We ran r²SCAN+rVV10 on Ba3Hf3As2P4 (space group P-1) and found that its mean atomic volume is 25 A^3/atom.